First-principles data

Crystal & Space group & measured & Theory & Remark & Formation energy from the elements [eV atom⁻¹] \\
\hline
rhombohedral Ti$_{3}$V$_{2}$CN$_{4}$ & R3m & - & PBEsol & - & -1.50 \\
orthorhombic ordered TlGaSe$_{0.5}$Te$_{1.5}$ & Fmm2 & - & PET-MAD-S 1.6 (machine-learned potential) & - & -0.52 \\
tetragonal K$_{2}$HgF$_{4}$ & I4/mmm & - & PBEsol & - & -2.16 \\
monoclinic Li$_{2}$CeYSe$_{4}$ & C2/m & - & PBEsol & - & -1.63 \\
InBAsSb & R3m & - & PBE+D3(BJ) & - & 0.25 \\
orthorhombic WHf$_{3}$S$_{8}$ & Imm2 & - & PBE+D3(BJ) & - & -1.27 \\
monoclinic Cu$_{2}$PbZrSe$_{4}$ & Pm & - & PBE & doubtful: it includes the strain energy of another functional's geometry & -0.62 \\
Ga7AlAs6Sb2 & Pm & - & MACE-MPA-0 (machine-learned potential) & - & -0.29 \\
tetragonal KScO$_{2}$ & I4$_{1}$/amd & - & LDA & doubtful: it includes the strain energy of another functional's geometry & -2.77 \\
trigonal ZrO$_{2}$ (zirconia) & P3$_{1}$21 & ZrO2 (monoclinic, P21/c): formation enthalpy -261.5 kcal/mol, or -3.78 eV/atom (298 K) & r2SCAN & doubtful: it includes the strain energy of another functional's geometry & -3.38 \\
SnC & P-6m2 & - & PBE & - & 1.59 \\
monoclinic BaNCOCl & P2$_{1}$/m & - & PBE & - & -1.62 \\